Al4AsP2Sb (Amm2, no. 38) was studied in DFT-PBE, where its Vickers hardness (empirical estimate) equals 5.932 GPa, its longitudinal speed of sound in a polycrystal equals 6.116 km/s, its transverse speed of sound in a polycrystal equals 3.495 km/s and its elastic Debye temperature equals 402.8 K.
Within DFT-r2SCAN, BaSrH3NO6 (P-6) is found to have a mean electron effective mass of 2.96 electron masses.
Within MACE-MPA-0 (machine-learned potential), a neutral Cu vacancy in AuCuO (Cmme) (24-atom cell, from the pure elements) (remark: doubtful: it relaxed to a cell whose proportions differ from the given one's by over 8%) is found to have a formation energy of 0.20 eV.
The (11-20) surface plane of WC-type tantalum(IV) carbide (P-6m2, no. 187) (thickness t = 7.6 Å) was studied in DFT-PBEsol, where its surface energy equals 2.82 J/m². In the lab, TaC (phase not stated) shows a mean surface energy of 1.29 J/m² (1373 K).
The v_O^{×} defect (site 5 of 5) in Zn5Mg3O8 (Amm2, no. 38) (32-atom simulation cell, with respect to the elemental phases) was studied in DFT-PBE (remark: doubtful: it includes the strain energy of another functional's geometry), where its formation energy equals 3.84 eV.
Within DFT-PBE, AlGa3N4 (C2/m, no. 12) is found to have a shear modulus (Hill average) of 150.1 GPa, a Young's modulus (Hill average) of 367.0 GPa, a Poisson's ratio (Hill average) of 0.223, a longitudinal speed of sound in a polycrystal of 8.076 km/s, a transverse speed of sound in a polycrystal of 4.823 km/s and an elastic Debye temperature of 753.0 K.
Within DFT (LDA), a sheet of TaTiS2Se2 (C2/m) (1 layer) is found to have a density of states within about 0.2 eV of the Fermi level of 0.475 states/eV per atom.
NaK3TeSeO8 (P3m1, no. 156) was studied in DFT-r2SCAN, where its density equals 3.393 g/cm³, its mean distance to the nearest neighbour equals 1.973 Å, its lattice constant a equals 5.948 Å, its lattice constant c equals 7.584 Å, its mean distance from Se to its 4 nearest neighbours equals 1.651 Å and its mean distance from Te to its 4 nearest neighbours equals 1.815 Å.